- Zr5Sb3As [P63/mcm]: r2SCAN+rVV10, harmonic single-axis r.m.s. atomic displacement √⟨u²⟩ of Sb at T = 298 K (r2SCAN with van der Waals correction) 0.0711 Å